| crystal | space group | system | method | remark | result |
|---|---|---|---|---|---|
| InPd2Sr | Pmma, orthorhombic | -1% biaxial strain in the (001) plane | vdW-DF-cx | - | density of states within about 0.2 eV of the Fermi energy 0.400 states/eV per atom |
| Ba2Pt3CuSn4 | P-4m2 | +1.5% uniaxial strain along [001] | AM05 | - | density of states within about 0.2 eV of the Fermi energy 0.509 states/eV per atom |
| RuRhCo2Al4 | I4/mmm | - | optB88-vdW | - | density of states within about 0.2 eV of the Fermi energy 0.281 states/eV per atom |
| YGaSnSi | P4/mmm | - | HISS+SOC | doubtful: the k-mesh, or the interpolation on it, may be too coarse | density of states within about 0.2 eV of the Fermi energy 0.301 states/eV per atom |
| Co2Mo3Pt3 | Pmm2, orthorhombic | +4.5% shear strain between [001] and [100] | r²SCAN | - | density of states within about 0.2 eV of the Fermi energy 0.782 states/eV per atom; DOS spin polarization near EF -21.34 %; maximum site-projected spin moment 1.824 μ_B |
| In3Pd2PtZr3 | P-62m, hexagonal | - | r²SCAN | - | density of states within about 0.2 eV of the Fermi energy 0.375 states/eV per atom |
| AuBiIn2Sn | P3m1, trigonal | +1.5% biaxial strain in the (0001) plane | r²SCAN | - | density of states within about 0.2 eV of the Fermi energy 0.438 states/eV per atom; elastic strain energy 2.132 meV/atom; direction-averaged in-plane stress σip (positive for tension) 0.790 GPa |
| AsInPSb | R3m, rhombohedral | at 1 GPa | HSE06 | - | density of states within about 0.2 eV of the Fermi energy 0.103 states/eV per atom |
| MoPd4 | I4/m, tetragonal | +1% biaxial strain in the (001) plane | r²SCAN | - | density of states within about 0.2 eV of the Fermi energy 0.787 states/eV per atom; elastic strain energy 1.961 meV/atom; direction-averaged in-plane stress σip (positive for tension) 2.138 GPa |
| BaCuGa3 | I4mm, tetragonal | +0.8% biaxial strain in the (001) plane | TASK | - | density of states within about 0.2 eV of the Fermi energy 0.360 states/eV per atom |
| IrMoO6Ru | P3m1, trigonal | -2.4% biaxial strain in the (0001) plane | MS1 | - | density of states within about 0.2 eV of the Fermi energy 0.400 states/eV per atom; DOS spin polarization near EF -9.36 %; maximum site-projected spin moment 1.716 μ_B |
| AuCuLa2Pt2Zn4 | P-4m2, tetragonal | - | r²SCAN | - | density of states within about 0.2 eV of the Fermi energy 0.532 states/eV per atom |
| Al4Cr3 | I4/mmm, tetragonal | -0.8% biaxial strain in the (001) plane | LDA | - | density of states within about 0.2 eV of the Fermi energy 0.548 states/eV per atom; DOS spin polarization near EF -8.45 %; maximum site-projected spin moment 1.582 μ_B |
| AlCu8 | C2/m, monoclinic | - | LDA | doubtful | density of states within about 0.2 eV of the Fermi energy 0.304 states/eV per atom |
| beta-SiZr | Cmcm, orthorhombic | -1% uniaxial strain along [001] | OFR2 | - | density of states within about 0.2 eV of the Fermi energy 0.269 states/eV per atom; Fermi-surface average of vF 4.880 10⁵ m/s |
| Ta2W5 | C2/m, monoclinic | - | optB88-vdW | - | density of states within about 0.2 eV of the Fermi energy 0.416 states/eV per atom |